{"formula": "Sc₅Cr", "sg": "Cmmm, No. 65", "xc": "GGA-PBEsol", "remark": "not the ground state", "lowest ω_opt(Γ) (< 0 if imaginary) [cm⁻¹]": 61.08}